Simulation summary

DFT (r2SCAN) gives CIn2La4 [I41/amd] a PDOS(EF) of lanthanum 5d orbitals per eV per atom of La of 0.89, a PDOS(EF) of lanthanum 4f orbitals per eV per atom of La of 0.089, a PDOS(EF) of indium 5s orbitals per eV per atom of In of 0.028, a PDOS(EF) of indium 5p orbitals per eV per atom of In of 0.34 and a PDOS(EF) of carbon 2p orbitals per eV per atom of C of 0.16.

DFT (r2SCAN) predicts that Ga2NiRhSr [I-4m2] has a PDOS(EF) of strontium 4d orbitals per eV per atom of Sr of 0.30, a PDOS(EF) of nickel 3d orbitals per eV per atom of Ni of 0.22, a PDOS(EF) of rhodium 4d orbitals per eV per atom of Rh of 0.29, a PDOS(EF) of gallium 4s orbitals per eV per atom of Ga of 0.048 and a PDOS(EF) of gallium 4p orbitals per eV per atom of Ga of 0.29.